According to r²SCAN+rVV10, the etch step (*O)3Si(SH) + H2O(g) → (*O)2Si(OH)(SH) + *OH (H2O breaking the Si-O back bond) on α-cristobalite SiO₂(101) surface with 4.9 single silanols/nm² (1.63 nm² cell) has a new Si-O bond length in the product of 1.63 Å and a new O-H bond length in the product of 0.98 Å.